First-principles data

r2SCAN+D3(BJ) gives Ba<sub>4</sub>PdRh<sub>7</sub>Cd<sub>4</sub> (Cm, No. 8) (remark: doubtful: it includes the strain energy of another functional's geometry) an energy of mixing ΔE<sub>mix</sub> (reference states: BaPd<sub>2</sub>Cd and BaRh<sub>2</sub>Cd, both in space group Pmmn) of 8.581 meV atom⁻¹. HSE06 gives Ba<sub>4</sub>Pd<sub>5</sub>Rh<sub>3</sub>Cd<sub>4</sub> (Cm, No. 8) (remark: doubtful: it includes the strain energy of another functional's geometry) an energy of mixing ΔE<sub>mix</sub> (reference states: BaPd<sub>2</sub>Cd and BaRh<sub>2</sub>Cd, both in space group Pmmn) of 26.66 meV atom⁻¹. HSE06 predicts that BaPdRhCd (Pmn2<sub>1</sub>, No. 31) (remark: doubtful: it includes the strain energy of another functional's geometry) has an energy of mixing ΔE<sub>mix</sub> (reference states: BaPd<sub>2</sub>Cd and BaRh<sub>2</sub>Cd, both in space group Pmmn) of 36.09 meV atom⁻¹.